Simulation summary

crystal, case, functional, result
fourth transition state in the aqueous cleavage of the Si-N bond of SiF3-NHSiH3 (a cluster model of silicon nitride) by F⁻, "6 further explicit waters, etchant at 1 mol/L, associative path; at this point: 2 H transfers", ωB97M-V/SMD//B3LYP-D4, Wiberg bond index of the Si–N bond to the leaving group 0.43; partial charge on the central Si from IAO population analysis 1.97 e; q_IAO(leaving N) -0.94 e
first transition structure in the reaction where HF cleaves the Si–N bond of Si(OH)3–NHSiH3 (a molecular model of silicon nitride) in water, "no further explicit waters, etchant at 1 mol/L, associative path; at this point: Si-F forms and H transfer", ωB97M-V/SMD//B3LYP-D4, Wiberg bond index of the Si–N bond to the leaving group 0.53; partial charge on the central Si from IAO population analysis 1.93 e; q_IAO(leaving N) -0.97 e; bond order (Wiberg) of the nascent Si–F bond 0.13